Calculated properties

- VN (space group P-6m2), Ni impurity, chemical-potential range limited by precipitation of the pure elements or by vacancies forming spontaneously, without other compounds as competing phases: optB86b-vdW on r²SCAN geometries (remark: the same calculation in r2SCAN missed its lab check) equilibrium activation energy of diffusion by V vacancies, from its most stable site (V-rich) 6.61 eV, equilibrium activation energy of diffusion by V vacancies, from its most stable site (N-rich) 3.88 eV